crystal	system	method	remark	result
interface between HfOs and β-Ga2O3(001)	-	DFT (r2SCAN)	-	areal energy density of the interface -1.74 J m-2
P4/nmm LaOF(001) on a P-6m2 WC(10-10) substrate	-	r²SCAN+rVV10	an idealized interface; this method failed its lab check	frozen-ion A/C of the interface 0.3 m²/F; interface contribution to EOT (frozen ions) 0.1 Å
BiOI monolayer in contact with Fe(110)	-	r²SCAN+rVV10	-	ideal work of separation (unrelaxed) 0.728 J m-2; vertical separation dz at the interface 2.542 Å; contact work function 5.068 eV; sheet-induced vacuum level shift -0.908 eV
interface between HfB2 and Si(001)	-	DFT (r2SCAN)	-	areal energy density of the interface 2.40 J m-2
interface between Ga and 3C-SiC(001)	-	DFT (r2SCAN)	-	areal energy density of the interface 1.48 J m-2
β-In0.5Ga1.5O3/β-In0.25Ga1.75O3 on β-In0.5Ga1.5O3(−201)	-	a dielectric-dependent hybrid with spin–orbit coupling	-	barrier height for electrons going from the first layer to the second layer -0.019 eV; calculated band gap Eg of the first layer 4.421 eV; calculated band gap Eg of the second layer 4.521 eV
F-43m SiGe(110) on Fd-3m Ge(110)	-	r²SCAN+rVV10	-	reversible work per unit area to separate the interface into two free surfaces 2.87 J m-2; minimum distance across the interface 2.40 Å; interface dipole energy 0.02 eV
Pmc2_1 InGaN2(100) [wurtzite (11-20)]/C2/m Al2O3(100)	-	r²SCAN+rVV10 with HSE06 band edges	-	barrier height for holes going from the film to the substrate 1.47 eV; barrier height for electrons going from the substrate to the film -3.58 eV
C substituting for N at the Pt(001)/GaN(0001) interface	1.42×10¹⁴ cm⁻²	hybrid DFT (HSE06)	an idealized interface; the same calculation in r2SCAN failed its lab check on Si and Ge	ΔE (substituting for N in bulk GaN, relative to the main interface site) 1.00 eV; energy difference ΔE when replacing N in the fourth GaN atomic layer, measured from the main interface site 0.66 eV; dopant energy on the N lattice site in the second GaN atomic layer from the interface, relative to the primary interface site 0.00 eV
P-31m Ta2N(0001) on a R-3m TlBiTe2(0001) substrate	-	r²SCAN+rVV10	-	minimum interfacial distance 2.77 Å; interface dipole potential 1.30 eV
Zn0.9Ta0.1O1.15/4H-SiC interface	-	r²SCAN with hybrid band edges	a learned potential made the glass; this method failed a lab check: barrier for electrons	conduction band discontinuity (insulator relative to the semiconductor) -1.227 eV
interface between ScIr2 and GaN(000-1)	-	DFT (r2SCAN)	-	areal energy density of the interface 0.35 J m-2